Calculated properties

Q: What does r2SCAN+rVV10 give for the band of the O-H stretch of weakly hydrogen-bonded OH bonded to Hf and Si (one mode per cell) at the reacting site after the step B-O-H* + HfCl4 → B-O-HfCl3* + HCl (earlier: BCl3 binds at O-H and loses Cl as HCl, then H2O replaces the grafted group's Cl with OH, releasing HCl (twice)) on α-cristobalite SiO2(101) with 4.9 single silanols per nm² (1.6 nm² cell) (remark: such values missed their lab check in r2SCAN+rVV10; the product may have lower forms; rough for a hydrogen-bonded group)?
A: The anharmonic wavenumber (Morse estimate) is 3395 cm-1.

Q: What does r2SCAN+rVV10 give for the band of the N-H stretch of hydrogen-bonded NH bonded to two Si (one mode per cell) at the reacting site after the step N-H* + HfBr4 → N-HfBr3* + HBr on β-phase Si3N4 (0001) surface with areal densities of 6.0 NH2/nm² and 6.0 NH/nm² (lateral cell size 1.5 nm²) (remark: such values missed their lab check in r2SCAN+rVV10; the product may have lower forms; rough for a hydrogen-bonded group)?
A: The anharmonic wavenumber (Morse estimate) is 2876 cm-1.

Q: What does r2SCAN+rVV10 give for the band of the O-H stretch of hydrogen-bonded OH bonded to Ga and In (the higher in wavenumber of 2 such; one mode per cell) at the reacting site after the step O-H* + WF6 → O-WF5* + HF on amorphous InGaZnO4 surface carrying 6.9 × 10¹⁴ OH/cm² (lateral cell size 1.2 nm²) (remark: such values missed their lab check in r2SCAN+rVV10; one small patch, and a learned potential made the glass; the product may have lower forms; rough for a hydrogen-bonded group)?
A: The anharmonic wavenumber (Morse estimate) is 3435 cm-1.